Calculated properties

harmonic transition-state theory on rev-vdW-DF2 run on SiBr₂I* dissociation to SiBrI* and Br* on C54-phase TiSi₂(131) with mixed Si/Ti termination (indexed with a < b < c) (remark: this method missed its lab check on barriers) finished: log10 of the forward rate constant in s⁻¹ (200 °C) = 11.1, log10 of the forward rate constant in s⁻¹ (300 °C) = 11.3, log10 of the forward rate constant in s⁻¹ (400 °C) = 11.5
r²SCAN on HSE06 geometries run on monoclinic hafnium(IV) oxide (space group P2₁/c, monoclinic), Zr_Hf-Ta_Hf pair, charge 0, spin 1/2, about C1 symmetry, nucleus: O with 1 Ta at 2.01 Å and 2 Hf at 2.08 to 2.13 Å, 2.01 Å from the atom with the most spin finished: quadrupole coupling eQVzz/h of ¹⁷O = -1.33 MHz, net spin on the atom (in its Voronoi cell) = 0.026 electrons
DFT (r2SCAN) run on zinc monoxide, Si_Zn-Li_Zn pair, charge +1, Cs symmetry, atom: the defect's Li, with 4 O as neighbours (remark: further local modes may be missing) finished: on-site force constant (stiffest axis, with all other atoms held) = 5.97 eV/Å², on-site force constant (middle axis, with all other atoms held) = 5.38 eV/Å², on-site force constant (softest axis, with all other atoms held) = 2.95 eV/Å²
ωB97X-D3(BJ) run on the reactant complex of the gas-phase abstraction ReF6 + SiCl3 → ReF5 + SiCl3F, triplet finished: entropy at 298 K and 1 bar relative to the separated reactants = -119.9 J/(mol K), total Hirshfeld charge on the first reactant's atoms = 0.03 e, net spin population on the first reactant's atoms = 1.02
HISS run on vacant O site near the interface of orthorhombic-phase HfO₂(100) on amorphous SiO₂, 3.0 Å on the HfO₂ (orthorhombic) side of interface 2, site bonded to 4 hafnium atoms (remark: one site in one model; the same calculation in HSE06 missed its lab check) finished: transition level above valence band of orthorhombic HfO2 (0/-2) = 5.98 eV
HSE06 ΔSCF on r²SCAN+rVV10 geometries run on hydroxylated (1̄11) surface of monoclinic ZrO₂ with 4.5 bridging OH groups per nm², Zr atom (bonded to 4 N, and to 2 O of the surface) of intact adsorbed Zr(NMe2)4, θ = 0.75 nm⁻² (remark: not checked against measurements; a bond of the surface opens; less sure for a transition metal in a compound) finished: core-level Zr 3d5/2 binding-energy shift (relative to Zr bonded to 4 N in gaseous Zr(NMe2)4) = 0.35 eV
optB88-vdW//rev-vdW-DF2 run on the reaction HCOOH* → HCO* + OH* on Ir(100) (remark: the same calculation in rev-vdW-DF2 missed its lab check) finished: activation barrier from the adsorbed reactant = 0.23 eV, energy of the transition state relative to the gas-phase reactant = -0.64 eV
DFT (r2SCAN) run on amorphous indium zinc oxide with an atomic In:Zn ratio of 2:1, Zn atom (bonded to 3 O; to 4 O without the defect; 2.27 Å from the defect) at an O vacancy (charge 0; the missing O was bonded to 1 In and 3 Zn; nearest metals Zn at 1.9 Å, In at 2.2 Å, Zn at 2.3 Å, Zn at 2.3 Å and In at 3.3 Å) (remark: such values missed their lab check; a learned potential made the glass; includes a lasting rearrangement of the glass) finished: quadrupole coupling C_Q of ⁶⁷Zn = -7.5 MHz, field-gradient asymmetry η = 0.88
r²SCAN ΔSCF on r²SCAN+rVV10 geometries run on clean (0001) surface of hexagonal La₂O₃, C atom (bonded to 3 H and Si; one of 2 alike) of intact adsorbed SiMe2(NMe2)2, θ = 0.83 nm⁻² (remark: its lab check passed, but had no case like this; a little less sure, as it converged slowly) finished: core-level C 1s binding energy (from the vacuum level of the adsorbate-free surface, calibrated to one measured line) = 288.17 eV
PBE0-D3(BJ)/SMD//B3LYP-D4 with no outer waters run on the aqueous conversion of [Bi(C4H3O6)(H2O)3] (roughly octahedral, singlet, ligand bound by 1 alcohol O and 2 carboxyl O, protonated at alcohol O) to [Bi(C4H3O6)(H2O)2] (square pyramidal, singlet, ligand bound by 1 alcohol O and 2 carboxyl O, protonated at alcohol O), balanced by liquid water; ligand, in any protonation state: L-tartrate (remark: not checked against measurements) finished: standard Gibbs energy change at 25 °C = -4.9 kJ/mol
HSE06 on r²SCAN geometries run on a-InGaZnO (In:Ga:Zn = 10:1:1), nearest metal to an H on metal at an O vacancy holding two H (charge 0) (remark: such values missed their lab check, which had only other elements; a learned potential made the glass; some sites include a lasting rearrangement of the glass) finished: size of the quadrupole coupling C_Q of ¹¹⁵In (mean over 10 sites where that is In) = 221 MHz, size of the quadrupole coupling C_Q of ¹¹⁵In (lowest of 10 sites where that is In) = 82 MHz, size of the quadrupole coupling C_Q of ¹¹⁵In (highest of 10 sites where that is In) = 410 MHz, scatter (1σ) of the size of the quadrupole coupling C_Q of ¹¹⁵In (over 10 sites where that is In) = 100 MHz, size of the quadrupole coupling C_Q of ¹¹⁵In (mean over the 3 sites where it's bonded to 4 O and 1 H) = 292 MHz, size of the quadrupole coupling C_Q of ¹¹⁵In (mean over the 5 sites where it's bonded to 5 O and 1 H) = 191 MHz
CCSD(T)//ωB97X-D3(BJ) run on gas-phase dissociative ionization e⁻ + Ge(allyl)Me3 → Ge(allyl)Me2 + CH3⁺ + 2 e⁻ (remark: not checked against measurements) finished: thermochemical threshold energy at 0 K = 13.26 eV
DFT (LDA) run on wurtzite-structure GaN containing 33.3 at.% calcium and 16.7 at.% niobium relative to total cations, no applied stress, one quasirandom Ga₂₄Ca₁₆Nb₈N₄₈ supercell, single-domain homogeneous reversal by way of the h-BN-type structure (remark: not checked against measurements) finished: switching barrier = 92.7 meV per formula unit, energy of the reversed state relative to the start, with the dopants left in place = -6.5 meV per formula unit, spontaneous polarization (half the charge switched along c) = 110.7 μC/cm²
HSE06 + one-dimensional multiphonon theory run on cubic diindium trioxide, C_O center, spin state with total moment 1 μB for defect charge +5 and 0 μB for defect charge +4, metastable form of the defect at charge +4 (remark: it has rearranged away from the named sites; one charge is never the lowest (negative U); the same atoms are lower as another defect; an unsure charge correction; from an extrapolated curve; near or past the s-wave limit, so it only shows fast capture; such values missed their lab check badly, and real capture can be far faster) finished: direct multiphonon capture cross-section at 300 K (electron capture at charge +5) = 2.4e-12 cm², direct multiphonon capture cross-section at 150 K (electron capture at charge +5) = 1.6e-12 cm², direct multiphonon capture cross-section at 450 K (electron capture at charge +5) = 3.2e-12 cm², direct multiphonon capture coefficient at 300 K (electron capture at charge +5) = 6.1e-05 cm³/s, activation energy of the capture cross-section near 300 K (electron capture at charge +5) = 0.02 eV
G0W0@ωB97X-D3(BJ)//ωB97X-D3(BJ) run on gaseous Mn(SiH3)(CO)4, name: tetracarbonyl(silyl)manganese (remark: not checked against measurements) finished: binding energy of occupied level 1 (counted from the highest, with levels of like energy grouped) = 8.8 eV, binding energy of occupied level 2 (counted from the highest, with levels of like energy grouped) = 9.1 eV, binding energy of occupied level 3 (counted from the highest, with levels of like energy grouped) = 9.2 eV, binding energy of occupied level 4 (counted from the highest, with levels of like energy grouped) = 12.1 eV, binding energy of occupied level 5 (counted from the highest, with levels of like energy grouped) = 14.7 eV, binding energy of occupied level 6 (counted from the highest, with levels of like energy grouped) = 15.0 eV
r²SCAN+rVV10 run on AlN(101̄0) surface with one OH on every surface Al atom and one H on every surface N atom, etch step *Al + *OH + HF(g) + NH3(g) → *Al-F + H2O(g) + NH3(g) (HF turning OH into H2O, with NH3 as the proton's relay), in-plane cell area of 0.93 nm² (remark: the saddle covers only a later part of the step; the surface is metastable, as it has a lower form; so low a frequency is only rough) finished: lower bound on the transition state's imaginary frequency = 127 cm-1
PBEsol on HSE06 geometries run on β-gallium sesquioxide (space group C2/m, monoclinic), Li_Ga-Hf_Ga pair, charge 0, spin 1/2, on the Ga site with 6 O at a mean 2.00 Å and the Ga site with 6 O at a mean 2.00 Å, about C1 symmetry, nucleus: Li with 6 O at 1.98 to 2.15 Å, part of the defect, 2.13 Å from the atom with the most spin finished: isotropic ⁷Li hyperfine coupling a = -1.50 MHz, axial ⁷Li hyperfine coupling b (A∥ = a + 2b) = 1.45 MHz, quadrupole coupling eQVzz/h of ⁷Li = 0.10 MHz, net spin on the atom (in its Voronoi cell) = -0.002 electrons
HISS + one-dimensional multiphonon theory with HSE06 coupling run on wurtzite GaN (space group P63mc), Mg on Ga's site next to a vacancy of N, net spin 0 μB at charge +2 and 1 μB at charge +1 (remark: one charge is never the lowest (negative U); such values missed their lab check badly, and real capture can be far faster) finished: direct multiphonon capture cross-section at 300 K (hole capture at charge +1) = 5.1e-18 cm²
PBEsol on HSE06 geometries run on diamond (carbon), Sn_C-O_C pair, charge -1, spin 1/2, about C1 symmetry, nucleus: Sn with 1 O at 1.84 Å and 7 C at 1.92 to 2.56 Å, part of the defect, 2.52 Å from the atom with the most spin finished: net spin on the atom (in its Voronoi cell) = 0.007 electrons
PBE0-D3(BJ)/SMD//B3LYP-D4 with 12 explicit outer waters run on aqueous reduction [GeF(OH)₃(H₂O)] + 2 e⁻ → [GeOF(OH)]²⁻ + 2 H₂O (remark: the method's mean absolute error on like measurements is 0.19 V) finished: standard reduction potential vs SHE = -0.73 V
PBEsol ΔSCF on r²SCAN+rVV10 geometries run on pristine InP(110), surface In atom (bonded to 3 P, and to Cl of the adsorbate; 0.3 Å below the adsorbate-free surface's top heavy atom) beside reacted SiCl4 (split into Cl3Si (on P) and Cl (on In)), θ = 0.68 nm⁻² (remark: its lab check passed, but had no case like this; its calibration, in a metal, may not carry over; other products may be lower) finished: core-level In 3d5/2 binding energy (from the vacuum level of the adsorbate-free surface, calibrated to one measured line) = 449.19 eV
r²SCAN on r²SCAN+rVV10 geometries run on (101)-oriented α-cristobalite SiO₂ with a single-silanol surface concentration of 4.9 × 10¹⁴ cm⁻², Sb atom (in a molecule with no bond to the surface; bonded to 3 O) of intact adsorbed Sb(OEt)3, θ = 0.61 nm⁻² (remark: less sure, as electrons probably drifted into a level that the hole pulls down) finished: Bader charge of Sb (with the core hole, counting its charge) = 2.28 e, adsorbate's gain of Bader electrons with the core hole (which overstates the charge transfer) = 0.11
optB88-vdW//rev-vdW-DF2 run on the reaction Ta(CH3)2(NH)Cl* → Ta(CH3)2Cl* + NH* on N-terminated ε-TaN(10-11) (remark: this method puts whole depositions too far uphill) finished: reaction energy (each species adsorbed separately) = 0.27 eV
RPBE on r²SCAN+rVV10 geometries run on a shorted capacitor of tetragonal (P4mm) BaTiO3 (001) between Al(001) electrodes, 16 cation planes thick, ending in TiO2 below and BaO above, fcc Al strained to fit the film, started as one domain, polarized away from the top interface (remark: not checked against measurements; an electrode reconstructed; carriers spilled into the film in r2SCAN+rVV10, so barriers and fields reflect a pinned band edge, not the interface) finished: out-of-plane electric field in the film (negative if it opposes the polarization) = 0.9 MV/cm
LAK on r²SCAN geometries run on amorphous gallium zinc oxide with an atomic Ga:Zn ratio of 2:1, O atom (bonded to 2 Ga and 1 Zn at 1.81 to 1.95 Å), non-defective cell, melt-quench realization 6 (remark: such values missed their lab check; a learned potential made the glass) finished: quadrupole coupling C_Q of ¹⁷O = 5.10 MHz
DFT (r2SCAN) run on interstitial O near the a-ZrO₂/a-Al₂O₃ interface, d = 4.3 Å into a-ZrO₂ (interface 1), coordination 1 O + 2 Zr for charge +2 and 3 Zr for charge -2 (remark: one site in one model; its depth differs with its charge; the same calculation in HSE06 missed its lab check) finished: effective correlation energy U (charge 0) = 1.37 eV, effective correlation energy U (charge -1) = -0.78 eV
rev-vdW-DF2 run on AlH(CH₃)₂* → AlH(CH₃)* + CH₃* over NiAl(110) terminated by Al and Ni, CH₃ precoverage 7.5 nm⁻², A = 0.94 nm² (remark: this method missed its lab check on clean surfaces' barriers; the layer rearranges into a lower form than its reference; an adsorbed state may be short-lived; the barrier may be far too high, as the path may not begin at the reactant's lowest pose; counts from the reactant's rearranged layer; the top may be too high, as its layer is in a higher form than the reactant's) finished: activation barrier from the adsorbed reactant = 0.67 eV
r²SCAN+rVV10 run on hydrogen-terminated silicon (111) with one Si-H bond per top-layer atom, etch step (*Si)3SiI + I2(g) → (*Si)2SiI2 + *SiI (I2 breaking the Si-Si back bond), in-plane cell area of 1.15 nm² (remark: not checked against measurements; a ligand bridges two atoms, which the equation doesn't show; other bonds change too) finished: reaction energy (from the separated reactants to the product) = 2.11 eV
DFT (r2SCAN) run on Mo (space group Im-3m), Ru-S pair (Ru on Mo's site and S on Mo's site), 108-site supercell, 3.00 Å apart, on lattice sites 2.73 Å apart, sharing no host neighbours finished: shortest S-Mo distance = 2.50 Å, displacement of S off the lattice site = 0.23 Å
r²SCAN+rVV10 run on (Mg, Sn) co-doped layered hexagonal GaN with 25% Mg and 25% Sn on the cation sites, layers held flat, stress-free, Ga₂₄Mg₁₂Sn₁₂N₄₈ SQS supercell, one configuration finished: volume per cation site = 24.12 Å³, c/a ratio = 1.327
rev-vdW-DF2 run on interstitial hydrogen beneath the stepped Ru(101̄5) surface, H coverage 9.9 atoms/nm² (10 per cell), most weakly bound atom at its most stable site 2.15–4.3 Å below the surface, the rest staying adsorbed (remark: this method missed its lab check on pure metals) finished: energy relative to H on the surface = 0.77 eV
r²SCAN on HSE06 geometries run on h-boron nitride (space group P6₃/mmc, hexagonal), O_N-O_N pair, measured cell parameters, net charge +1, electron spin 1/2, defect symmetry close to Cs finished: net spin on all the B atoms = 0.79 electrons, net spin on all the N atoms = 0.10 electrons, net spin on all the O atoms = 0.10 electrons